## bixbyite In2O3 (Ia-3), N on O's site next to a vacancy of In, on the In site with 6 O neighbours at a mean 2.19 Å, net spin 1 μB at charge +1 and 2 μB at charge 0, in a metastable form at charge +1
r2SCAN results
remark: one charge is never the lowest (negative U); from an extrapolated curve; such barriers missed their lab check, and real ones can be far lower
classical electron trapping barrier from configuration-coordinate potential energy curves, defect charge +1 before capture: 0.11 eV
Marcus activation energy for electron capture by the defect in charge state +1: 0.07 eV